Computed values

aqueous-phase scission of the germanium–oxygen bond in GeCl2(OH)-OGeH3 (a molecular model for GeO2) by the HF2⁻ ion, 3 added explicit waters, c(etchant) = 1 mol/L, along the associative path by LC-ωPBE-D3(BJ)/SMD//B3LYP-D4 (remark: this method missed its lab check) → Gibbs energy of the reactant complex relative to the separated reactants (25 °C) 21.8 kJ/mol, Gibbs energy of the first transition state relative to the separated reactants (Ge-F forms, 25 °C) 41.2 kJ/mol, Gibbs energy of the first intermediate relative to the separated reactants (adduct, 25 °C) 5.7 kJ/mol, Gibbs energy of the second transition state relative to the separated reactants (Ge-F forms and 3 H transfers, 25 °C) 37.3 kJ/mol, Gibbs energy of the second intermediate relative to the separated reactants (adduct, 25 °C) -0.2 kJ/mol, Gibbs energy of the third transition state relative to the separated reactants (Ge-O breaks, 25 °C) 26.5 kJ/mol
Si–N bond-breaking reaction between H2F3⁻ and a cluster mimicking silicon nitride (Si(NHSiH3)2(OH)-NHSiH3) under aqueous conditions, 3 added explicit waters, c(etchant) = 1 mol/L, along the associative path by LC-ωPBE-D3(BJ)/SMD//B3LYP-D4 (remark: this method missed its lab check) → Gibbs energy of the reactant complex relative to the separated reactants (25 °C) 22.3 kJ/mol, Gibbs energy of the first transition state relative to the separated reactants (Si-F forms, 25 °C) 46.6 kJ/mol, Gibbs energy of the intermediate relative to the separated reactants (adduct, 25 °C) 12.7 kJ/mol, Gibbs energy of the product complex relative to the separated reactants (25 °C) -32.6 kJ/mol
Si-N cleavage reaction in the SiN_x wet etch by aqueous HCl (model cluster Si(NH2)3-NH2), microsolvated by 3 additional H2O, c(preassociated etchant) = 1 mol/L, direct path without an adduct by ωB97M-V/SMD//B3LYP-D4 (remark: this method missed its lab check) → Gibbs energy of the reactant complex relative to the separated reactants (25 °C) -38.2 kJ/mol, Gibbs energy of the transition state relative to the separated reactants (Si-Cl forms and Si-N breaks, 25 °C) 11.3 kJ/mol, Gibbs energy of the product complex relative to the separated reactants (25 °C) -57.2 kJ/mol
Si–N scission of a water-solvated silicon nitride cluster (Si(NH2)3-NHSiH3) by H3PO4 in combination with the H3O⁺ cation, microsolvated by 3 additional H2O, c(preassociated etchant) = 1 mol/L, associative path by PBE0-D3(BJ)/SMD//B3LYP-D4 (remark: this method missed its lab check) → Gibbs energy of the reactant complex relative to the separated reactants (25 °C) -56.6 kJ/mol, Gibbs energy of the first transition state relative to the separated reactants (Si-O forms, 25 °C) -35.0 kJ/mol, Gibbs energy of the first intermediate relative to the separated reactants (adduct, 25 °C) -113.6 kJ/mol, Gibbs energy of the second transition state relative to the separated reactants (H transfer, 25 °C) -102.5 kJ/mol, Gibbs energy of the second intermediate relative to the separated reactants (adduct, 25 °C) -111.0 kJ/mol, Gibbs energy of the third transition state relative to the separated reactants (Si-O forms, 25 °C) -82.1 kJ/mol
reaction Si(OH)3-SiH3 + F⁻ (Si-Si cleavage, aqueous, Si cluster model), 6 added explicit waters, c(etchant) = 1 mol/L, along the associative path by ωB97M-V/C-PCM//B3LYP-D4 (remark: this method missed its lab check) → Gibbs energy of the reactant complex relative to the separated reactants (25 °C) -3.8 kJ/mol, Gibbs energy of the first transition state relative to the separated reactants (Si-F forms, 25 °C) 29.9 kJ/mol, Gibbs energy of the first intermediate relative to the separated reactants (adduct, 25 °C) 15.7 kJ/mol, Gibbs energy of the second transition state relative to the separated reactants (Si-Si breaks, 25 °C) 35.8 kJ/mol, Gibbs energy of the second intermediate relative to the separated reactants (with the bond broken and a new group on the center, 25 °C) 5.4 kJ/mol, Gibbs energy of the third transition state relative to the separated reactants (H transfer, 25 °C) 6.7 kJ/mol
HF-mediated Si–O bond scission in the SiO2 model cluster SiF3-OSi(OH)2F in water, 3 added explicit waters, c(etchant) = 1 mol/L, along the associative path by ωB97M-V/C-PCM//B3LYP-D4 (remark: this method missed its lab check) → Gibbs energy of the reactant complex relative to the separated reactants (25 °C) 20.4 kJ/mol, Gibbs energy of the first transition state relative to the separated reactants (Si-F forms and H transfer, 25 °C) 31.2 kJ/mol, Gibbs energy of the first intermediate relative to the separated reactants (adduct, 25 °C) 8.7 kJ/mol, Gibbs energy of the second transition state relative to the separated reactants (Si-O forms and H transfer, 25 °C) 29.2 kJ/mol, Gibbs energy of the second intermediate relative to the separated reactants (adduct, 25 °C) 17.9 kJ/mol, Gibbs energy of the third intermediate relative to the separated reactants (adduct, 25 °C) 6.8 kJ/mol
rupture of the Ge–N linkage of Ge(OH)3-NHGe(OH)3, a molecular model of the oxidised germanium nitride surface, by the F⁻ anion in aqueous medium, 3 added explicit waters, c(etchant) = 1 mol/L, along the associative path by ωB97M-V/SMD//B3LYP-D4 (remark: this method missed its lab check) → Gibbs energy of the reactant complex relative to the separated reactants (25 °C) 12.8 kJ/mol, Gibbs energy of the first transition state relative to the separated reactants (Ge-F forms, 25 °C) 19.3 kJ/mol, Gibbs energy of the first intermediate relative to the separated reactants (adduct, 25 °C) 2.9 kJ/mol, Gibbs energy of the second transition state relative to the separated reactants (H transfer, 25 °C) 51.0 kJ/mol, Gibbs energy of the second intermediate relative to the separated reactants (adduct, 25 °C) 18.2 kJ/mol, Gibbs energy of the third intermediate relative to the separated reactants (adduct, 25 °C) 30.0 kJ/mol
the aqueous cleavage of the Si-Cl bond of SiCl(OH)2-Cl by OH⁻, 3 further explicit waters, etchant at 1 mol/L, direct path with no adduct by PBE0-D3(BJ)/SMD//B3LYP-D4 (remark: this method missed its lab check) → Gibbs energy of the reactant complex relative to the separated reactants (25 °C) -42.5 kJ/mol, Gibbs energy of the transition state relative to the separated reactants (Si-O forms, Si-Cl breaks and 3 H transfers, 25 °C) 12.4 kJ/mol, Gibbs energy of the product complex relative to the separated reactants (25 °C) -129.2 kJ/mol
neutral aqueous hydrolysis of InCl2(H2O)–NH2 (a cluster mimicking InN) at the In–N bond, model with 3 extra explicit waters, bond hydrolysis in pure water by ωB97M-V/C-PCM//B3LYP-D4 (remark: this method missed its lab check; includes the metal's uptake of water; the metal may hold too few waters) → Gibbs energy of the reactant complex relative to the separated reactants (25 °C) -25.4 kJ/mol, Gibbs energy of the transition state relative to the separated reactants (In-N breaks, 25 °C) 31.1 kJ/mol, Gibbs energy of the product complex relative to the separated reactants (25 °C) -1.9 kJ/mol
the aqueous cleavage of the Ge-H bond of Ge(SiH3)3-H (a cluster model of SiGe) by water, 3 further explicit waters, in pure water, direct path with no adduct by PBE0-D3(BJ)/SMD//B3LYP-D4 (remark: this method missed its lab check) → Gibbs energy of the reactant complex relative to the separated reactants (25 °C) 19.0 kJ/mol, Gibbs energy of the transition state relative to the separated reactants (Ge-O forms, Ge-H breaks and H transfer, 25 °C) 187.9 kJ/mol, Gibbs energy of the product complex relative to the separated reactants (25 °C) 37.8 kJ/mol
Si-H bond cleavage in Si(GeH3)3-H (a cluster model of SiGe) by F⁻ in aqueous solution, 3 added explicit waters, c(etchant) = 1 mol/L, along the associative path by r2SCAN-D4/SMD//B3LYP-D4 (remark: this method missed its lab check) → Gibbs energy of the reactant complex relative to the separated reactants (25 °C) 30.1 kJ/mol, Gibbs energy of the first transition state relative to the separated reactants (Si-F forms, 25 °C) 71.8 kJ/mol, Gibbs energy of the intermediate relative to the separated reactants (adduct, 25 °C) 53.0 kJ/mol, Gibbs energy of the second transition state relative to the separated reactants (Si-H breaks and H transfer, 25 °C) 110.7 kJ/mol, Gibbs energy of the product complex relative to the separated reactants (25 °C) -6.4 kJ/mol
the aqueous oxidation of the Si-Si bond of SiH2-Si on an edge of a ten-atom cage cut from silicon and capped with H, as on a (100) face (a cluster model of silicon) by peracetic acid, 3 further explicit waters, etchant at 1 mol/L, one-step oxidation by LC-ωPBE-D3(BJ)/SMD//B3LYP-D4 (remark: this method missed its lab check) → Gibbs energy of the reactant complex relative to the separated reactants (25 °C) 21.5 kJ/mol, Gibbs energy of the transition state relative to the separated reactants (2 Si-O bonds form, Si-Si breaks, O-O breaks and H transfer, 25 °C) 142.0 kJ/mol, Gibbs energy of the product complex relative to the separated reactants (25 °C) -437.9 kJ/mol